DFT results

Formula  Space group  Theory  Result
InGa3N3As  Cm  PBEsol  electronic density of states near the Fermi level (within about 0.2 eV) 0.066 states/eV per atom
HfIr  No. 123  PBEsol  volume per atom 17.0 Å^3/atom
Ga₅N₂P₂As  No. 160  HSE06  electronic density of states near the Fermi level (within about 0.2 eV) 0.040 states/eV per atom
AlVO4  P2/c  HSE06  calculated lowest direct band-gap energy E_dir 2.880 eV